formula, system, method, remark, quadrupole coupling C_Q of ⁶⁷Zn [MHz]
amorphous Ga-Zn oxide (Ga:Zn = 1:2), "Zn atom (bonded to 4 O at 1.90 to 2.03 Å), defect-free, quenched sample 2", r2SCAN with semicore states, such values missed their lab check; a learned potential made the glass, 20.3